Computed values

threefold-coordinated oxygen vacancy adjacent to Nb and Sr in HfO<sub>2</sub> at Δμ(O) = −4 eV
functional: VASP (PBEsol, Makov-Payne)
adiabatic detrapping energy of the first captured electron: 1.54 eV
effective correlation energy U: 0.478 eV
E<sub>bind</sub>: 1.98 eV